diamond-cubic germanium, indium–nitrogen defect pair (In(Ge)–N(Ge)), at the measured lattice, charge -1, spin 1/2, about C3v symmetry, nucleus: Ge with 4 Ge at 2.45 to 2.46 Å, 9.72 Å from the atom with the most spin, mean of 3 alike by HSE (remark: the cell is far too small for this state; sensitive to the k-mesh) -> Voronoi atomic spin population ρ 0.004 electrons, s-orbital spin population in the atom's PAW sphere 0.002 electrons, l = 1 component of the spin population in the atom's PAW sphere 0.001 electrons
boundary diffusion of W in hcp Ru along the (11-23)[1-100] symmetric tilt boundary by GGA-PBEsol (remark: the same calculation in r2SCAN missed its lab check; may depend on the cell's width) -> migration energy of the W interstitial or interstitialcy along [11-2-2] 1.60 eV
rhodium silicide (space group Pnma), silver diffusion by exchange with a vacancy, replacing silicon, paired with a silicon vacancy, b the shortest and c the longest axis by r²SCAN -> q_Bader(Ag) at the transition state -0.13 e, Ag magnetic moment at the saddle point 0 μB, defect relaxation volume in the saddle-point configuration 5.1 Å^3, d_min(Ag-Si) at the TS 2.34 angstrom, d_min(Ag-Rh) at the TS 2.54 angstrom
bare amorphous Al2O3 substrate, F atom (in F5W; bonded to W, and to Al of the surface; F-W 2.12 Å, F-surface Al 1.78 Å) of reacted WF6 (split into F5W (on Al and O) and F (on Al)), θ = 0.90 nm⁻² by PBEsol ΔSCF on r²SCAN+rVV10 geometries (remark: not checked against measurements; one small patch, and a learned potential made the glass; other products may be lower; less sure, as electrons probably drifted into a level that the hole pulls down) -> ΔBE(F 1s) vs. F bonded to W in WF6(g) -0.77 eV
a regular Hf-O bond near the interface of amorphous HfO2 on amorphous SiO2 (model 2), 0.9 Å into the amorphous HfO2 from interface 1, total charge 0, reaction: among the atoms of Hf-O + H2, a step that breaks Hf-O and H-H and forms Hf-O, Hf-H, Hf-O and O-H by HISS + transition-state theory with a kT/h prefactor (remark: one path at one site in one model; a more direct path may be much lower; may include a change elsewhere in the stack; not checked against measurements) -> log10(k_forward [s⁻¹]), ZPE included, at 125 °C 5.8, log10(k_forward [s⁻¹]), ZPE included, at 400 °C 8.9
Ir(111), with a quarter layer of O in fcc hollows (2×2), surface Ir atom (bonded to 9 Ir, and to C of the adsorbate; 1.2 Å below the adsorbate-free surface's top heavy atom) beside intact adsorbed (1,5-cyclooctadiene)(ethylcyclopentadienyl)iridium, coverage 0.98 per nm² by RPBE ΔSCF on r²SCAN+rVV10 geometries (remark: its lab check passed, but had no case like this) -> BE(Ir 4f7/2) relative to the Fermi edge with single-line experimental calibration 60.47 eV, Ir 4f7/2 core-level shift with respect to the substrate line -0.34 eV
hydroxylated α-cristobalite SiO2(101) (single silanols, 4.9 OH/nm²), reaction Si-O-H* + SiH3(NiPr2) → Si-O-SiH3* + HNiPr2 (next cycle's ligand exchange; following O-H* + SiCl4 → O-SiCl3* + HCl and then O-SiCl3* + H2O → O-SiCl2(OH)* + HCl and then O-SiCl2(OH)* + H2O → O-SiCl(OH)2* + HCl and then O-SiCl(OH)2* + H2O → O-Si(OH)3* + HCl; the grafted Si is bonded to one O of the surface), cell area 1.63 nm² by r²SCAN+rVV10 (remark: the saddle covers only part of the step; so low a frequency is only rough) -> lower limit of the transition-state imaginary vibrational frequency 52 cm^-1
amorphous In-Zn oxide (In:Zn = 2:1), Zn atom (bonded to 4 O; 3.89 Å from the defect) at an O vacancy with one H 3.3 Å away (charge -1; as H on metal; the missing O was bonded to 3 In and 1 Zn; the metals nearest to the vacant site are In at 1.8 Å, In at 1.9 Å, In at 2.0 Å, In at 3.4 Å and In at 3.5 Å) by LAK on r²SCAN geometries (remark: such values missed their lab check; a learned potential made the glass; metals trap two of the electrons, and in HSE06 such forms are almost never as stable as charge +1) -> ⁶⁷Zn quadrupole coupling constant (C_Q) -21.1 MHz